When rutile HfO$_2$ (starting from the rutile prototype) is calculated with PET-OMAD-S (machine-learned potential), the total energy with respect to the Pa$\bar{3}$ structure is -94.61 meV/atom.
When gamma-CuBr in #216 is calculated with GFN1-xTB (tight binding), the total energy with respect to the Pa$\bar{3}$ structure is -76.42 meV/atom.
When delta-HAlO$_2$ in #31 is calculated with PET-MAD-S 1.6 (machine-learned potential), the total energy with respect to the Pa$\bar{3}$ structure is -148.6 meV/atom.
We ran PET-OMat-S (machine-learned potential) on hexagonal CuS$_2$ in #194 (remark: doubtful: it includes the strain energy of another functional's geometry) and found that its total energy with respect to the Pa$\bar{3}$ structure is 248.5 meV/atom.